1. (1 0 0)-oriented NiCo5Ir surface [I4mm], 6.3 Å thick: DFT-PBEsol E_vac − EF 4.65 eV